Calculated properties

According to RPBE//r2SCAN+rVV10, the reaction O-Nb(OEt)4* + H2O → O-Nb(OH)(OEt)3* + EtOH (co-reactant's ligand exchange; following O-H* + Nb(OEt)5 → O-Nb(OEt)4* + EtOH; the grafted Nb is bonded to one O and one OH of the surface) on α-cristobalite SiO₂(101) with a single-silanol density of 4.9 nm⁻² (in-plane supercell area of 1.63 nm²) (remark: r2SCAN+rVV10 missed its lab check on barriers) has an activation energy Ea measured from the adsorbed state of 0.21 eV, a ΔETS (vs. separated reactants) of -0.12 eV and a reverse barrier height measured from the adsorbed product state of 0.33 eV.

According to r2SCAN+rVV10, the reaction AlCH3(g) + H* → AlH(CH3)* (insertion in a surface bond) at a surface N atom on GaN(0001̄) surface with hydrogen adatoms (75% H coverage of the top-layer atoms, lateral cell area 1.05 nm²) (remark: not checked against measurements) has an Ea from the adsorbed state of 0.89 eV, an energy of the transition state above the separated reactants of -0.89 eV and an energy barrier of the reverse step of 2.13 eV.

According to rev-vdW-DF2//r2SCAN+rVV10, the etch step (*Ge)2(*GeH)Ge(SH) + HCl(g) → (*Ge)2GeCl(SH) + *GeH2 (HCl breaking the Ge-Ge dimer bond) on germanium (100)-(2×1) whose dimers each hold one SH and one hydrogen, with all SH on the same side of the row (at the site Ge, initially S at 2.26 Å and Ge at 2.45, 2.46, 2.50 Å, surface cell of 1.28 nm²) (remark: r2SCAN+rVV10 missed its lab check on barriers; a lower path may exist) has an Ea from the adsorbed state of 1.27 eV, a ΔETS (relative to the separated reactants) of 0.96 eV and an Eb,rev of 1.25 eV.

At the r2SCAN+rVV10 level, the etch step (*Si)2(*SiF)SiF + F(g) → (*Si)2SiF2 + *SiF• (F• breaking the Si-Si dimer bond) on dimer-reconstructed Si(100)-(2×1) surface with each dimer atom capped by one F (surface area of 1.18 nm² per cell) (remark: this method missed its lab check on barriers; no saddle was found; semilocal DFT tends to lower or remove radicals' barriers) shows a barrier height measured from the initial state of the reaction path of 0.00 eV.

At the HSE06-D3(BJ)//r2SCAN+rVV10 level, the etch step F2(g) → F (on a further Ge and a further Si) + F (on the site's neighbour Si), with the surface's Ge-Si parted (the first reaction of F2 near the Ge-Si dimer bond of (*Ge)(*Si)(*SiF)GeF) on Si0.5Ge0.5(100)-(2×1), with one F on each dimer atom (at a site with one Ge that starts bonded to F at 1.75, Si at 2.40, Si at 2.47 and Ge at 2.44 Å, 1.22 nm² cell) (remark: r2SCAN+rVV10 missed its lab check on barriers; another bond may react more easily; one random arrangement of the alloy; the saddle may be that of another motion) shows an Ea (from the adsorbed state) of -0.04 eV, a ΔETS vs. isolated reactants of -0.04 eV, an Ea (reverse) of 6.33 eV and an effective barrier (largest energy rise from an earlier to a later state along the pathway) of 0.00 eV.

According to HSE06-D3(BJ)//r2SCAN+rVV10, the etch step CH3Cl(g) → CH3 (on 1 O) + Cl (on 1 Al), with the surface's O-Al and O-Al formed, and O-Al parted (CH3Cl breaking its C-Cl bond) on clean a-Al₂O₃ surface (simulation cell of 1.11 nm²) (remark: not checked against measurements; one patch of a glass that a learned potential made) has an Ea (from the adsorbed state) of 1.19 eV, a ΔETS vs. isolated reactants of 0.36 eV and an Ea (reverse) of 1.99 eV.